Simulation summary

amorphous W50B26Ta24 by r²SCAN (remark: a learned potential made the glass; this method failed its lab check) -> total thermal conductivity at 600 K 9.22 W/(m K)
a-Ni0.55Ir0.18P0.18Ta0.09 by r²SCAN (remark: a learned potential made the glass; this method failed its lab check) -> total thermal conductivity at 100 K 1.91 W/(m K), total thermal conductivity at 150 K 2.72 W/(m K), total thermal conductivity at 200 K 3.49 W/(m K), total thermal conductivity at 250 K 4.25 W/(m K), total thermal conductivity at 400 K 6.48 W/(m K), total thermal conductivity at 500 K 7.95 W/(m K)
a-W-Ir-Au (40 at.% Ir and 10 at.% Au, balance W) by r²SCAN (remark: a learned potential made the glass; some cells are partly ordered; this method failed its lab check) -> total thermal conductivity at 100 K 1.94 W/(m K), total thermal conductivity at 150 K 2.73 W/(m K), total thermal conductivity at 200 K 3.52 W/(m K), total thermal conductivity at 250 K 4.31 W/(m K), total thermal conductivity at 400 K 6.73 W/(m K), total thermal conductivity at 500 K 8.39 W/(m K)
a-Zr0.62B0.38 by r²SCAN (remark: a learned potential made the glass; this method failed its lab check) -> total thermal conductivity at 100 K 1.61 W/(m K), total thermal conductivity at 150 K 2.27 W/(m K), total thermal conductivity at 200 K 2.90 W/(m K), total thermal conductivity at 250 K 3.52 W/(m K), total thermal conductivity at 400 K 5.39 W/(m K), total thermal conductivity at 500 K 6.64 W/(m K)
melt-quenched amorphous W0.52B0.4Hf0.08 by r²SCAN (remark: a learned potential made the glass; this method failed its lab check) -> total thermal conductivity at 600 K 8.53 W/(m K)
amorphous W55Mo40N5 by r²SCAN (remark: a learned potential made the glass; some cells are partly ordered; this method failed its lab check) -> total thermal conductivity at 600 K 12.0 W/(m K)
a-Mg-Zn (30 at.% Zn, balance Mg) by r²SCAN (remark: a learned potential made the glass; some cells are partly ordered; this method failed its lab check) -> total thermal conductivity at 100 K 5.33 W/(m K), total thermal conductivity at 150 K 7.95 W/(m K), total thermal conductivity at 200 K 10.6 W/(m K), total thermal conductivity at 250 K 13.3 W/(m K), total thermal conductivity at 400 K 21.6 W/(m K), total thermal conductivity at 500 K 27.2 W/(m K)
a-W0.78Ti0.22 by r²SCAN (remark: a learned potential made the glass; some cells are partly ordered; this method failed its lab check) -> total thermal conductivity at 600 K 10.8 W/(m K)
a-Ni0.44Pt0.31B0.18P0.07 by r²SCAN (remark: a learned potential made the glass; this method failed its lab check) -> total thermal conductivity at 100 K 2.43 W/(m K), total thermal conductivity at 150 K 3.51 W/(m K), total thermal conductivity at 200 K 4.56 W/(m K), total thermal conductivity at 250 K 5.58 W/(m K), total thermal conductivity at 400 K 8.59 W/(m K), total thermal conductivity at 500 K 10.6 W/(m K)
a-Ni0.66W0.34 by r²SCAN (remark: a learned potential made the glass; some cells are partly ordered; this method failed its lab check) -> total thermal conductivity at 100 K 2.28 W/(m K), total thermal conductivity at 150 K 3.29 W/(m K), total thermal conductivity at 200 K 4.26 W/(m K), total thermal conductivity at 250 K 5.21 W/(m K), total thermal conductivity at 400 K 8.02 W/(m K), total thermal conductivity at 500 K 9.87 W/(m K)
a-Ta0.76Ti0.24 by r²SCAN (remark: a learned potential made the glass; some cells are partly ordered; this method failed its lab check) -> total thermal conductivity at 600 K 10.6 W/(m K)
melt-quenched amorphous W0.41N0.33Al0.13Ir0.13 by r²SCAN (remark: a learned potential made the glass; this method failed its lab check) -> total thermal conductivity at 100 K 1.06 W/(m K), total thermal conductivity at 150 K 1.48 W/(m K), total thermal conductivity at 200 K 1.88 W/(m K), total thermal conductivity at 250 K 2.27 W/(m K), total thermal conductivity at 400 K 3.41 W/(m K), total thermal conductivity at 500 K 4.19 W/(m K)
amorphous W76Zn24 by r²SCAN (remark: a learned potential made the glass; some cells are partly ordered; this method failed its lab check) -> total thermal conductivity at 100 K 1.93 W/(m K), total thermal conductivity at 150 K 2.71 W/(m K), total thermal conductivity at 200 K 3.45 W/(m K), total thermal conductivity at 250 K 4.18 W/(m K), total thermal conductivity at 400 K 6.37 W/(m K), total thermal conductivity at 500 K 7.86 W/(m K)
amorphous Mo46Ni27W27 by r²SCAN (remark: a learned potential made the glass; this method failed its lab check) -> total thermal conductivity at 600 K 12.8 W/(m K)
melt-quenched amorphous B0.4Mo0.37W0.13N0.1 by r²SCAN (remark: a learned potential made the glass; this method failed its lab check) -> total thermal conductivity at 600 K 8.98 W/(m K)
a-Mg0.7Cu0.24Ag0.06 by r²SCAN (remark: a learned potential made the glass; this method failed its lab check) -> total thermal conductivity at 100 K 4.00 W/(m K), total thermal conductivity at 150 K 5.74 W/(m K), total thermal conductivity at 200 K 7.37 W/(m K), total thermal conductivity at 250 K 8.95 W/(m K), total thermal conductivity at 400 K 14.1 W/(m K), total thermal conductivity at 500 K 18.1 W/(m K)